DFT results

r2SCAN+rVV10 run on t-ZrO2:Ag (P42/nmc) with 6.25% Ag on the cation sublattice and 4.69% charge-compensating V_O on the O sublattice, relaxed lattice parameters and positions (zero stress), one Zr30Ag2O61 SQS, no configurational averaging (remark: this method missed its lab check; functionals disagree widely) finished: average low-frequency dielectric constant at constant strain = 54.4, lowest eigenvalue of the clamped static dielectric tensor = 21.6, second-largest principal static permittivity at constant strain = 49.1, maximum principal static dielectric constant, strain-clamped = 92.5
GGA-PBEsol run on LaLuO3 (perovskite), -2% biaxially strained (001) film, P21/m structure, pseudo-cubic axes a ≤ b, single-domain fixed-strain response at 0 K (remark: not checked against measurements) finished: orientationally averaged static dielectric constant = 30.8, static ε_r perpendicular to the film surface = 33.0, zero-frequency relative permittivity along a = 23.8, b-axis static k value = 35.7, static dielectric tensor component ε_cc = 32.9
r²SCAN run on monoclinic (P21/c) Hf0.25Zr0.75O2 with uncompensated vacancies on 3.12% of the O sites, stress-free, one quasi-random Zr24Hf8O62 cell (remark: not checked against measurements) finished: average low-frequency dielectric constant at constant strain = 19.7, ε_∞ (mean) = 5.34, lowest eigenvalue of the clamped static dielectric tensor = 16.1, second-largest principal static permittivity at constant strain = 20.6, maximum principal static dielectric constant, strain-clamped = 22.3
DFT-LDA run on (Ga, Ta) co-doped SrHfO3 perovskite (1 Ga and 1 Ta on Hf sites per 8 f.u.), lowest arrangement found, stress-free, space group P-1, pseudocubic axes a ≤ b ≤ c, single domain at 0 K and fixed strain (remark: the same calculation in r2SCAN+rVV10 missed its lab check) finished: orientationally averaged static dielectric constant = 30.6, zero-frequency relative permittivity along a = 30.6, b-axis static k value = 28.9, static dielectric tensor component ε_cc = 32.4
r2SCAN+rVV10 run on vacancy-compensated Ca-doped Pca2₁ ZrO2, Ca on 3.12% of cation sites and vacancies on 1.56% of O sites, (111) thin film under +2% biaxial strain, one quasirandom Zr31CaO63 supercell (remark: not checked against measurements) finished: average low-frequency dielectric constant at constant strain = 28.2, static relative permittivity ε_r along the film normal at constant strain = 28.1, ε_∞ (mean) = 4.97, ε_aa(0) at fixed strain, a being the long axis = 22.5, static dielectric constant along b at fixed strain = 29.5, clamped static relative permittivity along the polar axis c = 32.5
DFT-LDA run on Cd-substituted perovskite SrTiO3 (1 Cd on Sr sites per 4 formula units), stress-free, space group Amm2, pseudocubic axes a ≤ b ≤ c, single domain at 0 K and fixed strain (remark: the same calculation in r2SCAN+rVV10 missed its lab check; functionals disagree over twofold along one direction; functionals disagree on how polar it is; the cell is polar, so this may be a frozen ferroelectric's response; omits the quantum motion that keeps real SrTiO3 non-polar) finished: orientationally averaged static dielectric constant = 399, zero-frequency relative permittivity along a = 433, b-axis static k value = 126, static dielectric tensor component ε_cc = 640
GGA-PBEsol run on anatase TiO2 with 2 Al for Ti and 1 O vacancy in 16 formula units, one quasi-random cell, stress-free, space group P1, the ideal anatase cell's axes a ≤ b, single domain at 0 K and fixed strain (remark: the same calculation in r2SCAN+rVV10 missed its lab check) finished: orientationally averaged static dielectric constant = 37.1, zero-frequency relative permittivity along a = 41.7, b-axis static k value = 45.9, static dielectric tensor component ε_cc = 23.8
r2SCAN+rVV10 run on polar orthorhombic (Pca21) HfO2 with Al on 6.25% of the cation sites and compensating vacancies on 1.56% of the O sites, (001) film at -3% biaxial strain, one quasi-random Hf30Al2O63 cell (remark: not checked against measurements) finished: average low-frequency dielectric constant at constant strain = 21.0, static relative permittivity ε_r along the film normal at constant strain = 24.9, ε_∞ (mean) = 4.67, ε_aa(0) at fixed strain, a being the long axis = 17.7, static dielectric constant along b at fixed strain = 20.4, clamped static relative permittivity along the polar axis c = 24.9
r2SCAN+rVV10 with PBEsol's Born charges and ε∞ run on Zr-substituted anatase TiO2 (5 Zr on Ti sites per 8 formula units), one special quasirandom structure, stress-free, space group P2, ideal anatase axes ordered a ≤ b, monodomain, fixed strain, T = 0 K (remark: this method missed its lab check) finished: orientationally averaged static dielectric constant = 24.4, zero-frequency relative permittivity along a = 27.3, b-axis static k value = 27.3, static dielectric tensor component ε_cc = 18.4
GGA-PBEsol run on polar orthorhombic (Pca21) ZrO2 with S on 6.25% of the anion sites, stress-free, Zr32O60S4 cell finished: average low-frequency dielectric constant at constant strain = 29.7, ε_aa(0) at fixed strain, a being the long axis = 25.1, static dielectric constant along b at fixed strain = 30.2, clamped static relative permittivity along the polar axis c = 33.9
r²SCAN run on tetragonal polymorph of Hf0.5Zr0.5O2 (P42/nmc) with 12.5% of its cation sites taken by Lu and 12.5% by Nb, relaxed lattice parameters and positions (zero stress), one Hf12Zr12Lu4Nb4O64 SQS, no configurational averaging (remark: the same calculation in r2SCAN+rVV10 missed its lab check) finished: average low-frequency dielectric constant at constant strain = 40.8, lowest eigenvalue of the clamped static dielectric tensor = 20.8, second-largest principal static permittivity at constant strain = 47.7, maximum principal static dielectric constant, strain-clamped = 53.9
r²SCAN run on polar orthorhombic (Pca21) ZrO2, (111) growth plane, +2% biaxial strain (remark: not checked against measurements) finished: average low-frequency dielectric constant at constant strain = 28.8, static relative permittivity ε_r along the film normal at constant strain = 27.6, ε_∞ (mean) = 5.02, ε_aa(0) at fixed strain, a being the long axis = 22.6, static dielectric constant along b at fixed strain = 31.6, clamped static relative permittivity along the polar axis c = 32.1
r²SCAN run on t-Hf0.5Zr0.5O2:Ba (P42/nmc) with 3.12% Ba on the cation sublattice and 1.56% charge-compensating V_O on the O sublattice, on a (111) polar-phase template at +1% epitaxial strain, in its own energetically favored orientation, one Zr16Hf15BaO63 quasirandom configuration (remark: the same calculation in r2SCAN+rVV10 missed its lab check; the tetragonal cell is distorted, and is tetragonal only on average) finished: average low-frequency dielectric constant at constant strain = 35.8, zero-frequency out-of-plane permittivity, strain-clamped, with the fourfold axis roughly 55° from the film normal = 34.5, lowest eigenvalue of the clamped static dielectric tensor = 28.4, second-largest principal static permittivity at constant strain = 33.8, maximum principal static dielectric constant, strain-clamped = 45.2
HSE run on P21/c-phase HfO2 doped with tin (6.25% of cations) and containing uncompensated oxygen vacancies (1.56% of oxygen sites), relaxed lattice parameters and positions (zero stress), one Hf30Sn2O63 SQS, no configurational averaging (remark: not checked against measurements) finished: average low-frequency dielectric constant at constant strain = 17.7, ε_∞ (mean) = 4.36, lowest eigenvalue of the clamped static dielectric tensor = 14.9, second-largest principal static permittivity at constant strain = 18.2, maximum principal static dielectric constant, strain-clamped = 20.0
GGA-PBEsol run on tetragonal (P42/nmc) Hf0.5Zr0.5O2 with Mg on 6.25% of the cation sites and compensating vacancies on 3.12% of the O sites, clamped to the polar phase's (111) plane at +2% biaxial strain, in its own lowest orientation, one quasi-random Hf15Zr15Mg2O62 cell (remark: the same calculation in r2SCAN+rVV10 missed its lab check; the tetragonal cell is distorted, and is tetragonal only on average) finished: average low-frequency dielectric constant at constant strain = 29.6, zero-frequency out-of-plane permittivity, strain-clamped, with the fourfold axis roughly 55° from the film normal = 25.0, lowest eigenvalue of the clamped static dielectric tensor = 21.7, second-largest principal static permittivity at constant strain = 31.1, maximum principal static dielectric constant, strain-clamped = 36.1
DFT-LDA run on monoclinic P21/c Hf0.5Zr0.5O2 with 12.5% cation-site Sc doping and 3.12% of O sites vacant for charge compensation, relaxed lattice parameters and positions (zero stress), one Hf14Zr14Sc4O62 SQS, no configurational averaging finished: average low-frequency dielectric constant at constant strain = 17.8, lowest eigenvalue of the clamped static dielectric tensor = 15.2, second-largest principal static permittivity at constant strain = 18.6, maximum principal static dielectric constant, strain-clamped = 19.5